r2SCAN gives 2H-copper indium oxide (P63/mmc, no. 194) a calculated band gap Eg of 0.67 eV.
PBEsol+SOC predicts that B1 hafnium(IV) carbide ((001) biaxial strain, ε = +1%) has a calculated band gap Eg of 0.00 eV.